First-principles data

wurtzite ZnO (P63mc), C on O's site, charge +1, spin 3/2, about C3v symmetry, nucleus: Zn with 4 O at 1.97 Å, 3.24 Å from the atom with the most spin by DD-PBE0 on HSE06 geometries (remark: this charge is never the stable one; the isotropic part lacks core polarization) -> isotropic ⁶⁷Zn hyperfine coupling a -2.03 MHz, axial ⁶⁷Zn hyperfine coupling b (A∥ = a + 2b) 0.11 MHz